Computed values

| compound | system | method | remark | d_TS(Rh-O), breaking bond [Å] | TS imaginary mode frequency with a frozen slab (absolute value) [cm-1] | q_Bader(ads) at the TS [e] | ZPE correction to E_a,fwd [eV] |
|---|---|---|---|---|---|---|---|
| the reaction Rh(acac)(cod)* → Rh(cod)* + acac* on Rh(111) precovered with 5.1 O per nm² | 1.57 nm² cell, acac: acetylacetonate, cod: 1,5-cyclooctadiene | rev-vdW-DF2 | DFT didn't follow the whole path | 2.62 | 58 | 0.05 | -0.05 |